Calculated properties

## KLiAgF6 (P-31c)
r²SCAN results
E_f: -2.0 eV per atom

## TiAgB (P-3m1)
r²SCAN results
E_f: -0.5 eV per atom

## SrRhBr6 (R-3m)
r²SCAN results
remark: doubtful: it includes the strain energy of another functional's geometry
E_f: -1.2 eV per atom

## Hf2CS MAX phase
PET-MAD-S 1.6 (machine-learned potential) results
E_f: -1.5 eV per atom